Relaxed structures from a DFT study of a free-standing 2.9 nm thick (100) film of AuAl2 (Fm-3m); 19 atomic layers, both faces Al-terminated

They can include metastable forms, forms that only their symmetry keeps from distorting, and reference structures, such as a clean host or a free molecule. Many lattices were held, and may come from another functional.

A film (20 Al and 9 Au atoms), relaxed in PBEsol:
29
Lattice="4.2457 0 0 0 4.2457 0 0 0 42" pbc="T T F"
Al 2.123 0 7.499
Al 0 2.123 7.499
Au 0 0 8.991
Al 2.123 0 10.478
Al 0 2.123 10.478
Au 2.123 2.123 11.994
Al 2.123 0 13.51
Al 0 2.123 13.51
Au 0 0 14.995
Al 2.123 0 16.499
Al 0 2.123 16.499
Au 2.123 2.123 18
Al 2.123 0 19.497
Al 0 2.123 19.497
Au 0 0 21
Al 2.123 0 22.503
Al 0 2.123 22.503
Au 2.123 2.123 24
Al 2.123 0 25.501
Al 0 2.123 25.501
Au 0 0 27.005
Al 2.123 0 28.49
Al 0 2.123 28.49
Au 2.123 2.123 30.006
Al 2.123 0 31.522
Al 0 2.123 31.522
Au 0 0 33.009
Al 2.123 0 34.501
Al 0 2.123 34.501

A film (20 Al and 9 Au atoms), relaxed in r2SCAN:
29
Lattice="4.2457 0 0 0 4.2457 0 0 0 42" pbc="T T F"
Al 2.123 0 7.512
Al 0 2.123 7.512
Au 0 0 8.985
Al 2.123 0 10.48
Al 0 2.123 10.48
Au 2.123 2.123 11.986
Al 2.123 0 13.499
Al 0 2.123 13.499
Au 0 0 14.991
Al 2.123 0 16.485
Al 0 2.123 16.485
Au 2.123 2.123 17.995
Al 2.123 0 19.492
Al 0 2.123 19.492
Au 0 0 21
Al 2.123 0 22.508
Al 0 2.123 22.508
Au 2.123 2.123 24.005
Al 2.123 0 25.515
Al 0 2.123 25.515
Au 0 0 27.009
Al 2.123 0 28.501
Al 0 2.123 28.501
Au 2.123 2.123 30.014
Al 2.123 0 31.52
Al 0 2.123 31.52
Au 0 0 33.015
Al 2.123 0 34.488
Al 0 2.123 34.488
